{"formula": "Tl-substituted SiGe (F-43m, 3.12% Tl occupancy on the Ge site, 7.3×10²⁰ cm⁻³)", "case": "non-SOC calculation, ordered alloy host at its undoped r2SCAN lattice constants, periodic neutral impurity array", "xc": "LAK on r²SCAN geometries", "remark": "the same calculation in HSE06 missed its lab check", "calculated Δ(EC − EV) on doping for the host-like band edges [eV]": -0.156}
{"formula": "low-density amorphous structure of InGaZnO4 at 5.24 grams per cubic centimetre", "case": "Zn atom (bonded to 4 O; 3.74 Å from the defect) at an O vacancy (charge 0; the missing O was bonded to 1 In, 2 Ga and 1 Zn; nearest metals Zn at 1.7 Å, Ga at 1.8 Å, Ga at 1.9 Å, In at 2.5 Å and Zn at 3.7 Å)", "xc": "LAK on r²SCAN geometries", "remark": "such values missed their lab check; a learned potential made the glass", "⁶⁷Zn quadrupolar coupling constant C_Q [MHz]": 23.2}
{"formula": "the reaction MoNBr* → MoN* + Br* on Mo/N-terminated β-Mo2N(001)", "xc": "rev-vdW-DF2", "remark": "this method puts whole depositions too far uphill", "reaction energy E_rxn, non-interacting separate adsorbates [eV]": 0.41}
{"formula": "the reaction CNH* → NH* + C* on Al/Rh-terminated RhAl(110)", "xc": "harmonic transition-state theory on r²SCAN+rVV10//rev-vdW-DF2", "remark": "the same calculation in rev-vdW-DF2 missed its lab check on barriers", "log10 of the forward rate constant in s⁻¹ at 200 °C": -9.8, "log10 of the forward rate constant in s⁻¹ at 300 °C": -6.2, "log10 of the forward rate constant in s⁻¹ at 400 °C": -3.7, "log₁₀(k_−1/s⁻¹), reverse step, per site with θ = 1 for each reacting adsorbate, T = 300 °C": 1.5}
{"formula": "HfO2 (polar orthorhombic Pca2₁) doped with Al on 12.5% of the cation sublattice and charge-balanced by vacancies on 3.12% of O sites", "case": "(111)-oriented film, ε = -2% (biaxial), one Hf28Al4O62 special quasirandom structure, monodomain, x1 along the long cell axis, x3 along P referenced to fluorite", "xc": "DFT (LDA)", "remark": "not checked against measurements; a more distorted form of the stress-free polar phase is lower", "piezoelectric stress coefficient e33 [C/m2]": -2.84, "piezoelectric stress coefficient e31 [C/m2]": -1.43, "piezoelectric stress coefficient e32 [C/m2]": -1.55, "piezoelectric stress coefficient e15 [C/m2]": 0.07, "piezoelectric stress coefficient e24 [C/m2]": 0.72}
{"formula": "the aqueous cleavage of the Ge-Ge bond of GeH(OH)2-GeH3 (a cluster model of germanium) by OH⁻", "case": "3 further explicit waters, etchant at 1 mol/L, associative path", "xc": "PBE0-D3(BJ)/SMD//B3LYP-D4", "remark": "this method missed its lab check; ωB97M-V's barriers for Ge and SiGe are far above those from measured etch rates", "largest free energy barrier at 25 °C measured from the reactants or any preceding minimum [kJ mol⁻¹]": 71.9, "log10 of the Eyring rate constant per bond (s⁻¹) at 25 °C and 1 M etchant": 0.2}
{"formula": "CH2CNCH* + O* → CHCNCH* + OH* on Ir(111)", "xc": "r²SCAN+rVV10//rev-vdW-DF2", "remark": "the same calculation in rev-vdW-DF2 missed its lab check", "E_act vs. separately adsorbed reactants [eV]": 1.23}
{"formula": "amorphous SiO2 with 1.4 free OH per nm²", "case": "etch step (*O)3Si(OH) + HCl(g) → (*O)3SiCl + H2O(g) (HCl replacing OH), at the Si that starts bonded to O at 1.62, O at 1.64, O at 1.64 and O at 1.66 Å, whose 1.62 Å bond breaks, 1.45 nm² cell", "xc": "r²SCAN+rVV10", "remark": "one patch of a glass that a learned potential made; one site of one small amorphous model; other bonds change too; the surface is metastable, as it has a lower form", "vacuum-aligned highest occupied level of the product slab, free of gaseous products [eV]": -8.02, "bottom of the slab's unoccupied states relative to vacuum at the end of the step, with any evolved gas removed [eV]": -2.21, "outward surface dipole change per cell from before to after the step, with any gas-phase product removed [e Å]": 0.00}
{"formula": "reaction [Si(OH)4] + C4H6O5 ⇌ [Si(C4H4O5)(OH)2(H2O)] + H2O in aqueous solution", "case": "ligand, in any protonation state: L-malate", "xc": "PBE0-D3(BJ)/SMD//B3LYP-D4 with no outer waters", "remark": "not checked against measurements, and ωB97M-V/SMD's mean absolute error on binding constants is 8.1 log units", "log_10 K (25 °C)": -4.7}
{"formula": "amorphous InGaZnO_x (In/Ga/Zn molar ratio 3/1/1)", "case": "O atom (bonded to 2 In, 1 Ga and 1 Zn at 1.87 to 2.54 Å), quenched sample no. 3, free of defects", "xc": "HSE06 on r²SCAN geometries", "remark": "such values missed their lab check; a learned potential made the glass", "¹⁷O QCC (C_Q) [MHz]": -2.83}
{"formula": "the gas-phase reaction SnH3(NEtMe) → SnH2 + HNEtMe", "xc": "r²SCAN-D4//PBE0-D3(BJ)", "remark": "not checked against measurements", "ΔH^‡(298 K), single step [kJ mol⁻¹]": 160.7}
{"formula": "W(NtBu)2(NMe2)2 adsorbed on amorphous HfO2 with 6.7 OH per nm²", "case": "adsorbed as the whole molecule, 0.42 per square nanometre", "xc": "HSE06-D3//r²SCAN+rVV10", "remark": "not checked against measurements; one small patch, and a learned potential made the glass; at best metastable, as a reacted form is lower in r2SCAN+rVV10", "binding energy to the surface (negative if bound) [eV]": -1.77}
{"formula": "the reaction Si2H6* → 2 SiH3* on Si-terminated tetragonal MoSi2(112) precovered with 12.1 O per nm²", "case": "1.24 nm² cell", "xc": "RPBE//rev-vdW-DF2", "remark": "the layer has a lower arrangement that the search missed; the surface itself rearranges; the layer rearranges into a lower form than its reference; may include a further rebuilding of the surface; only an estimate, as no saddle converged; it binds differently on the clean surface", "TS energy shift, covered minus clean surface, gas-referenced [eV]": 1.88}
{"formula": "gas-phase electron-impact dissociative ionization Si(NC4H8) + e⁻ → NC4H8⁺ (rearranged) + Si + 2e⁻", "case": "ligand: pyrrolidino", "xc": "B2GP-PLYP-D3(BJ)//ωB97X-D3(BJ)", "remark": "not checked against measurements", "minimum energy thermochemically required for the reaction at 0 K [eV]": 9.08}
{"formula": "gas-phase dissociation GeH2Et2 → GeHEt2 + H", "xc": "r²SCAN-D4//ωB97X-D3(BJ)", "remark": "not checked against measurements", "0 K bond dissociation energy [eV]": 3.48}
{"formula": "centrosymmetric orthorhombic (Pbcn) Hf0.5Zr0.5O2 with C dopants on 6.25% of the metal sites", "case": "no applied stress, one SQS realization with cell contents Hf15Zr15C2O64", "xc": "HSE06 on r²SCAN+rVV10 geometries", "remark": "not checked against measurements", "ΔE_HOMO relative to the polar Pca2_1 phase, aligned at the anions [eV]": -0.06, "conduction-band-minimum shift from the polar Pca21 phase's value, anion-aligned [eV]": 0.29}